Simulation summary

Crystal & Space group & Case & Method & Mean outward relaxation of the nearest neighbours around the defect [angstrom] & Maximum change in position of a host atom [angstrom] \\
\hline
Ti-Co-Al compound Ti$_{3}$CoAl$_{8}$ & P2/m & $\mathrm{V_{Al}}^{0}$ (site 4 of 5), calculated in a cell of 24 atoms & r2SCAN & -0.007 & 0.175 \\
mercury zinc telluride (Hg$_{7}$ZnTe$_{8}$) & Amm2 & $\mathrm{V_{Te}}^{0}$ (site 4 of 5), calculated in a cell of 32 atoms & r2SCAN & -0.439 & 3.248 \\
Sc2In3AlN6 & Pmm2 & neutral Sc-on-In antisite (site 3 of 3), 48-atom cell & r2SCAN & -0.049 & 0.064 \\
W-Pt-Pd compound WPt$_{14}$Pd & P4/mmm & $\mathrm{W_{Pt}}^{0}$ (site 2 of 5), calculated in a cell of 32 atoms & r2SCAN & -0.062 & 0.071 \\
Na2ScCrO4 & P2/m & neutral O vacancy (3-fold site), 32-atom cell & HSE06 & 0.024 & 0.065 \\
RbKSb2S4 & C2 & neutral Rb vacancy, 32-atom cell & PBEsol & 0.018 & 0.212 \\
zirconium molybdenum oxide (ZrMoO$_{4}$) & Cmmm & $\mathrm{V_{Mo}}^{0}$, calculated in a cell of 24 atoms & r2SCAN & 0.258 & 0.396 \\
CaLaCuSSe$_{2}$ & Cmcm & $\mathrm{V_{Cu}}^{0}$, calculated in a cell of 36 atoms & r2SCAN & 0.143 & 0.191 \\
Sc-Zr-Al compound Sc$_{9}$ZrAl$_{2}$ & P4/mmm & $\mathrm{Zr_{Sc}}^{0}$ (site 3 of 4), calculated in a cell of 24 atoms & r2SCAN & -0.026 & 0.040 \\
In$_{5}$Al$_{3}$P$_{3}$As$_{5}$ & Pm & $\mathrm{V_{P}}^{0}$ (next to 1 Al and 3 In), calculated in a cell of 32 atoms & r2SCAN & -0.151 & 0.597 \\
Co-Sn compound Co$_{3}$Sn$_{2}$ & R$\bar{3}$m & $\mathrm{Co_{Sn}}^{0}$ (6-fold site), calculated in a cell of 30 atoms & r2SCAN & -0.035 & 0.197 \\
MgZn$_{7}$S$_{7}$Te & P1 & $\mathrm{V_{Zn}}^{0}$ (site 6 of 7), calculated in a cell of 32 atoms & r2SCAN & 0.087 & 0.256 \\
TiPt4Pd3Si8 & Pm & neutral Si vacancy (site 7 of 8), 32-atom cell & r2SCAN & -0.005 & 0.102 \\
Ru-Rh-Pt compound Ru$_{2}$Rh$_{9}$Pt & P4/mmm & $\mathrm{V_{Rh}}^{0}$ (site 1 of 4), calculated in a cell of 48 atoms & r2SCAN & -0.018 & 0.039 \\
MgZn5S5Se & P3m1 & neutral S vacancy (site 3 of 5), 36-atom cell & r2SCAN & -0.199 & 0.525 \\
gold aluminum sulfide (AuAlS$_{2}$) & P2/c & $\mathrm{V_{S}}^{0}$, calculated in a cell of 32 atoms & r2SCAN & -0.517 & 2.038 \\